First-principles data

According to ωB97M-V/C-PCM//B3LYP-D4, the aqueous cleavage of the Si-N bond of Si(NHSiH3)(OH)2-NHSiH3 (a cluster model of silicon nitride) by F⁻ with NH4⁺ (3 further explicit waters, etchant at 1 mol/L, its parts already together, associative path) (remark: this method missed its lab check) has a free energy of the product complex with respect to the isolated reactants at 25 °C of -5.4 kJ/mol.
According to PBE0-D3(BJ)/SMD//B3LYP-D4, aqueous Hf-O scission with HF2⁻ as the etching species (HfF3-OHf(OH)3 cluster for HfO2) (3 further explicit waters, etchant at 1 mol/L, a path on which the metal first binds the new group) (remark: this method missed its lab check; includes the metal's uptake of water; the metal may hold too few waters; forms with a further bridge, which can be much lower, were left out) has a free energy of the product complex with respect to the isolated reactants at 25 °C of -158.1 kJ/mol.
At the LC-ωPBE-D3(BJ)/SMD//B3LYP-D4 level, aqueous Ge-Si scission with NH2O⁻ as the etching species (GeH2(OH)-SiH3 cluster for SiGe) (3 further explicit waters, etchant at 1 mol/L, associative path) (remark: this method missed its lab check) shows a free energy of the product complex with respect to the isolated reactants at 25 °C of -3.2 kJ/mol.